Simulation summary

Calculations on a N–Si defect pair (N_C–Si_C) in 4H-silicon carbide with r2SCAN (remark: at or just beyond a band edge in HSE06) yield a transition level above valence band (+2/+1) of -0.28 eV.
With r2SCAN, we obtain for a (001)-oriented Fe2MnGa surface (No. 139) (top layer MnGa, then 2 Fe and, on the other side, top layer 2 Fe, then MnGa) a mean surface energy of 1.98 J/m² and a mean tensile surface stress averaged over directions of 1.5 N/m.
With r2SCAN, we obtain for a (21-30)-oriented 2H delafossite silver indium oxide surface (top layer AgO2, then 2 In, from the bulk band edges) an electron affinity of 4.58 eV.
Calculations on an excess electron self-trapped as a small polaron in Mg2TeS (No. 156) with r2SCAN+rVV10 (remark: no self-trapped carrier was found) yield a trapping energy of 0.00 eV.
With r2SCAN, we obtain for a neutral B vacancy in CaMoB3 (P21/m) (site 2e at 0.57 0.25 0.03, B-rich) a unrelaxed formation energy of 3.15 eV and a change of net moment of 0.0 μB.
Calculations on a (101)-oriented PuSbTe surface (No. 129) (top layer Te, then Sb) with r2SCAN+rVV10 yield a surface energy of 0.89 J/m².
Calculations on interstitial Ge in Ag2GeO3 (P212121) (in equilibrium with the phases into which the crystal would decompose) with r2SCAN with HSE06 band edges (remark: further charges may be stable) yield a formation energy with Fermi level at valence band top (charge +2) of 3.35 eV.
Calculations on a substitutional Ag impurity at the Hg site (Ag_Hg) in cinnabar (mercury sulfide) with r2SCAN+rVV10 with HSE06 band edges yield a zero phonon line (electron capture at charge 0) of 1.46 eV, a relaxation energy (electron capture at charge 0) of 0.30 eV, a mean phonon energy (electron capture at charge 0) of 21 meV, a lower bound on the Huang Rhys factor (electron capture at charge 0) of 14.6, a classical barrier to nonradiative capture (electron capture at charge 0) of 1.11 eV and an emission peak if radiative (electron capture at charge 0) of 1.16 eV.